DFT results

1. tetragonal rutile tin(IV) oxide, substitutional Co impurity at the Sn site (Co<sub>Sn</sub>), charge -1, spin 2, about D2h symmetry, nucleus: Sn with 6 O at 2.06 to 2.07 Å, 5.86 Å from the atom with the most spin, mean of 4 alike: DD-PBE0 on HSE06 geometries (remark: the isotropic part lacks core polarization) a<sub>iso</sub>(¹¹⁹Sn) 1.20 MHz, anisotropic ¹¹⁹Sn hyperfine coupling constant b (A∥ = a + 2b) -0.14 MHz